First-principles data

Calculations on VMnP [Pnma] with DFT-r2SCAN yield a plasma frequency of 2.87 eV, a rms Fermi velocity of 2.54 ×10⁵ m/s, a resistivity times mean free path of 16.1 ×10⁻¹⁶ Ω m², a lowest plasma frequency of 2.78 eV, a highest plasma frequency of 3.03 eV and a resistivity times mean free path along best axis of 14.0 ×10⁻¹⁶ Ω m².